formula & symmetry & system & functional & atomic volume [Å^3/atom] \\
\hline
La₄Co₂ZnCd₂ & Pm & (001) plane strained biaxially by +3% & DFT-r2SCAN & 25.5 \\